Computed values

Task: estimate the r²SCAN result for olivine-type Ca2GeO4.
Answer: magnetization M 0.00 μB per atom

Task: estimate the r²SCAN result for orthorhombic BaRu2O8 in Fddd, No. 70 (remark: the magnetic order is undecided).
Answer: magnetization M 0.18 μB per atom

Q: What does r²SCAN give for MnGa2Ge in P42/mnm?
A: The magnetization M is 0.00 μB per atom.

Task: estimate the r²SCAN result for Co3ZnTlSb12 in R-3.
Answer: magnetization M 0.00 μB per atom

Q: What does HSE give for tetragonal AgPa3N4S2 in I-4m2, No. 119?
A: The magnetization M is 0.00 μB per atom.

Q: What does r2SCAN+rVV10 give for monoclinic CuNOF4 in C2/m, No. 12?
A: The magnetization M is 0.00 μB per atom.

Task: estimate the r2SCAN+U result for monoclinic Pb4Fe2Cr3Sb3O16 in Cm, No. 8.
Answer: magnetization M 0.00 μB per atom

Q: What does r²SCAN give for Zr3O4 in P-4m2?
A: The magnetization M is 0.00 μB per atom.

Task: estimate the r²SCAN result for C40 TaSi2.
Answer: magnetization M 0.00 μB per atom

Q: What does r2SCAN+rVV10 give for monoclinic HgCdAsP3 in C2, No. 5?
A: The magnetization M is 0.00 μB per atom.

Q: What does r2SCAN+U give for rhombohedral Ba4SrFeOs2O12 in R-3m, No. 166?
A: The magnetization M is 0.00 μB per atom.

Q: What does r²SCAN give for Pb2GeO6 in P42/mnm?
A: The magnetization M is 0.00 μB per atom.

Q: What does r²SCAN give for orthorhombic Na2W2O7 in Cmc21, No. 36?
A: The magnetization M is 0.00 μB per atom.

Task: estimate the r2SCANh result for monoclinic Rb6MnInO6 in P21, No. 4 (remark: the magnetic order is undecided).
Answer: magnetization M 0.00 μB per atom

Q: What does r²SCAN give for triclinic Tl2Ba2Bi2Mg11F34 in P-1, No. 2?
A: The magnetization M is 0.00 μB per atom.

Q: What does HSE06+D3 give for cubic Sn(PF6)2 in Pa-3, No. 205?
A: The magnetization M is 0.00 μB per atom.

Task: estimate the r²SCAN result for SrPtO3 in Cmcm.
Answer: magnetization M 0.00 μB per atom

Q: What does r2SCAN+rVV10 give for orthorhombic InSbS in Pnma, No. 62?
A: The magnetization M is 0.00 μB per atom.

Q: What does r²SCAN give for Cs2PdC2 in P-3m1?
A: The magnetization M is 0.00 μB per atom.

Task: estimate the r²SCAN result for tetragonal ZrCu in P4/nmm, No. 129.
Answer: magnetization M 0.00 μB per atom

Q: What does r2SCAN+U give for V3O7 in R3m (remark: the magnetic order is undecided)?
A: The magnetization M is 0.10 μB per atom.

Task: estimate the r²SCAN result for orthorhombic GePS in P2221, No. 17.
Answer: magnetization M 0.00 μB per atom

Q: What does r2SCAN+rVV10 give for monoclinic BaN2 in C2/c, No. 15?
A: The magnetization M is 0.00 μB per atom.

Task: estimate the r2SCAN+rVV10 result for triclinic HgAlSi5As3 in P1, No. 1.
Answer: magnetization M 0.00 μB per atom